First-principles data

HfZrO4 in Pc, Ga on Hf's site next to a vacancy of O, polar orthorhombic phase, Hf and Zr in alternate (001) planes, charge +2, spin 1/2, on the O site with 2 Hf and 1 Zr at a mean 2.11 Å, about C1 symmetry, nucleus: O with 1 Ga at 2.01 Å, 1 Zr at 2.32 Å and 1 Hf at 2.41 Å, with the most spin by r2SCAN on HSE06 geometries => quadrupole coupling eQVzz/h of ¹⁷O -12.1 MHz, net spin on the atom (in its Voronoi cell) 0.789 electrons
m-HfO2, W–O defect pair (W_Hf–O_i), charge +1, spin 1/2, about C1 symmetry, nucleus: O with 3 Hf at 2.03 to 2.17 Å, 2.58 Å from the atom with the most spin by r2SCAN on HSE06 geometries (remark: this charge is never the stable one; the sign means little, as η is near 1) => quadrupole coupling eQVzz/h of ¹⁷O 0.70 MHz